Computed values

DFT-PBEsol predicts that Heusler GaHfNi₂ has a ΔH_f of -0.60 eV atom⁻¹.

PET-MAD-S 1.6 (machine-learned potential) gives tetragonal intermetallic Sc₄WRu₅ (P4/mmm, No. 123) a ΔH_f of -0.51 eV atom⁻¹.

DFT (r2SCAN) predicts that triclinic Ge₂PbSSn₂Te₄ (P1, No. 1) has a ΔH_f of -0.23 eV atom⁻¹.

vdW-DF2 gives tetragonal intermetallic MgAuZn₂ (I4/mmm, No. 139) (remark: doubtful: it includes the strain energy of another functional's geometry) a ΔH_f of -0.18 eV atom⁻¹.

MACE-MPA-0 (machine-learned potential) predicts that monoclinic intermetallic Ru₃Ir₈ (C2/m, No. 12) has a ΔH_f of -0.03 eV atom⁻¹.

DFT-PBEsol gives YHfN2 (R-3m) a ΔH_f of -1.93 eV atom⁻¹.

rev-vdW-DF2 gives orthorhombic ordered Sn₀.₇₅Ge₀.₂₅Se (Cmc2₁, No. 36) a ΔH_f of -0.41 eV atom⁻¹.

DFT (LDA) gives monoclinic HfS₃SeZr (Cm, No. 8) (remark: doubtful: it includes the strain energy of another functional's geometry) a ΔH_f of -1.74 eV atom⁻¹.

DFT (r2SCAN) gives tetragonal intermetallic Mg₂Y₂AgAu₃ (I4mm, No. 107) a ΔH_f of -0.64 eV atom⁻¹.

hybrid DFT (HSE06) predicts that tetragonal intermetallic Sc₅PtIn₄ (P4/mmm, No. 123) (remark: doubtful: it includes the strain energy of another functional's geometry) has a ΔH_f of -0.69 eV atom⁻¹.

SevenNet-l3i5+D3(BJ) (machine-learned potential) predicts that Sr2CaO3 (P-3m1) has a ΔH_f of -2.92 eV atom⁻¹.

TM predicts that tetragonal AlGa₃Li₄Pt₄Ti₄ (I4mm, No. 107) (remark: doubtful: it includes the strain energy of another functional's geometry) has a ΔH_f of -0.50 eV atom⁻¹.